Computed values

1. P21/c HfO2 with 6.25% of the cations replaced by Lu, charge-balanced by O vacancies at 1.56% site concentration, zero stress, one Hf30Lu2O63 special quasirandom structure (SQS): r2SCAN+rVV10 (remark: not checked against measurements) tr(ε∞)/3 4.52
2. CH2C/NiAl(110) with mixed Al/Ni termination: rev-vdW-DF2 net Bader charge of the adsorbate -1.30 e, work function shift on adsorption at 1 adsorbate per 0.94 nm² -0.21 eV, maximum harmonic vibrational wavenumber of the adsorbate 3027 cm-1
3. amorphous phase of In-Ga-Zn-O with 2:1:2 cation stoichiometry, O atom (bonded to 3 In at 2.12 to 2.18 Å), defect-free, melt-quenched sample 1: HSE06 on r2SCAN geometries (remark: such values missed their lab check; a learned potential made the glass) C_Q(¹⁷O) 5.35 MHz
4. the aqueous reaction NH3 + Ti(OH)3(OTi(OH)3) → Ti(OH)3(NH2) + Ti(OH)4, undissociated molecules at 1 mol/L in pure water, no explicit solvent: DLPNO-CCSD(T)/CBS//B3LYP-D4 plus ωB97M-V/SMD solvation (remark: checked against only a few measurements) ΔG_rxn at 25 °C 6.1 kJ mol⁻¹
5. HfO2/SiO2 on Si(110), Si atom (bonded to 3 O at 1.61 to 1.67 Å and 1 Si at 2.31 Å; 1.3 Å from the defect's centre; 1.4 Å into the amorphous SiO2 from the SiO2/HfO2 interface nearest the channel's upper face) at an O vacancy (charge 0; 2.5 Å into the amorphous SiO2 from the Si/SiO2 interface at the channel's upper face) in a stack: PBEsol ΔSCF on HSE06 geometries (remark: atoms' shifts narrowly missed their lab check; one small model of the interface; the frozen core made Si's shifts 12% too large in test molecules; includes this model's interface dipole) Si 2p core-level shift relative to the mean binding energy inside defect-free Si 2.59 eV, initial-state term of the Si 2p XPS chemical shift, measured from the mean peak position within the Si layer of the defect-free model 1.03 eV, Si 2p final-state shift, referenced to the mean peak position in the interior of the pristine Si 1.56 eV
6. CH2CH2OH(a) → CH2CHOH(a) + H(a) on the Mo(110) facet: rev-vdW-DF2 carbon-hydrogen distance in the activated complex (bond being broken) 1.44 angstrom, ν_imag of the transition state (magnitude, slab frozen) 868 cm-1, transition-state net Bader charge of the adsorbate -0.71 e, ΔZPE‡ (forward) -0.17 eV
7. pristine Ru(0001), tetrakis(tert-butoxo)hafnium adsorbed on a full inhibitor layer of trimethoxy(propyl)silane (bound by Si(nPr)(OMe)3 → SiC6H15O3* + ½ H2; 1.9 per nm²), surface cell area 1.57 nm²: transition-state theory on rev-vdW-DF2//r2SCAN+rVV10 (remark: not checked against measurements; with estimated vibrations) decadic logarithm of the molecular desorption rate constant in s⁻¹ at 150 °C 12.3
8. aqueous reaction Si(NH2)3(N(SiH3)2) + H2SO4 → Si(NH2)3(OS(O)2(OH)) + SiH3(NHSiH3), undissociated solutes at 1 mol L⁻¹ in pure water, no explicit solvent molecules: PBE0-D3(BJ)/SMD//B3LYP-D4 (remark: checked against only a few measurements) ΔG_rxn at 25 °C -117.4 kJ mol⁻¹
9. amorphous Al2O3 surface with an OH density of 7.2 nm⁻², GaCl3 adsorbed on a full inhibitor layer of (dimethylamino)trimethylsilane (bound by SiMe3(NMe2) + H* → SiC3H9* + C2H7N; 2.7 per nm²), less one molecule per cell,, surface cell area 1.11 nm²: transition-state theory on HSE06-D3(BJ)//r2SCAN+rVV10 (remark: not checked against measurements; one patch of a glass that a learned potential made; the slab has a lower form; with estimated vibrations) Arrhenius activation energy of molecular desorption at 250 °C 2.15 eV, decadic logarithm of the molecular desorption rate constant in s⁻¹ at 150 °C -7.2, decadic logarithm of the molecular desorption rate constant in s⁻¹ at 250 °C -2.3, decadic logarithm of the molecular desorption rate constant in s⁻¹ at 350 °C 1.1
10. NH3(ads) → NH2(ads) + H(ads) on Rh(111) at a CH2CHCH2 precoverage of 3.0 nm⁻², supercell area of 1.01 nm²: rev-vdW-DF2 nitrogen-hydrogen distance in the activated complex (bond being broken) 1.64 angstrom, ν_imag of the transition state (magnitude, slab frozen) 908 cm-1, transition-state net Bader charge of the adsorbate -0.21 e, ΔZPE‡ (forward) -0.30 eV
11. Bi2Te3-type In2Te3, cell and coordinates from the r²SCAN meta-GGA: PBEsol + Boltzmann transport with a constant mean free path (remark: the same calculation in r2SCAN missed its lab check; without dispersion, so weakly bound layers or chains may lie too far apart; so anisotropic that a polycrystal's value can lie far from the mean) low-field Hall coefficient R0 for H ∥ a at T = 295 K -3.26 ×10⁻¹⁰ m³/C, ordinary Hall resistivity per unit field ρH/B at 295 K for weak B along c (negative for electron-like conduction) -10.6 ×10⁻¹⁰ m³/C, ordinary RH at 295 K (low-field limit, directional average, negative if electron-like) -5.71 ×10⁻¹⁰ m³/C
12. amorphous InGaZnO4 (a-InGaZnO4), In atom (bonded to 5 O; to 6 O without the defect; 3.70 Å from the defect) at interstitial H (charge -1; as a hydroxyl; nearest metals Ga at 2.2 Å, Zn at 2.3 Å, Ga at 2.7 Å, Ga at 2.7 Å and In at 3.0 Å): HSE06 on r2SCAN geometries (remark: such values missed their lab check, which had only other elements; a learned potential made the glass; metals trap two of the electrons, and in HSE06 such forms are almost never as stable as charge +1) QCC C_Q for In-115 280 MHz
13. tantalum arsenide TaAs (space group No. 109), freestanding 1.72 nm (100) film, 10-layer slab at 300 K, current in the [010] direction: PBEsol on rescaled r2SCAN geometries (remark: not checked against measurements) Sharvin conductance per unit width with EF shifted by -0.2 eV 4.11 G₀/nm, Sharvin conductance per unit width with EF shifted by -0.1 eV 4.55 G₀/nm, Sharvin conductance per unit width with EF shifted by +0.1 eV 2.89 G₀/nm, Sharvin conductance per unit width with EF shifted by +0.2 eV 4.42 G₀/nm
14. H(ads) on the Cu (111) facet, lowest-energy site at a coverage of 2.0 H/nm²: rev-vdW-DF2 (remark: this method missed its lab check on pure metals) hydrogen adsorption energy E_ads referenced to gas-phase 1/2 H2 (negative values are exothermic) -0.20 eV
15. Al-Ca compound Al2Ca (space group No. 227), Ca self-interstitial (Ca_i): DFT (PBEsol) (remark: not checked against measurements; its lowest form is Ca on Al's site plus Al interstitial) defect formation energy (effective), E_f^eff, for the on-stoichiometry crystal at 300 °C 3.94 eV, pair binding energy for Ca on Al's site and Al interstitial (positive means attraction) 0.68 eV
16. transition state in the aqueous cleavage of the Al-O bond of AlF2(H2O)-OAl(OH)2(H2O) (a cluster model of Al2O3) by acid hydrolysis with H3O⁺, 3 further explicit waters, etchant at 1 mol/L, hydrolysis; at this point: Al-O breaks: B3LYP-D4/C-PCM Al-O bond distance (bond to the leaving group) 2.826 angstrom, magnitude of the imaginary frequency ν‡ 87 cm-1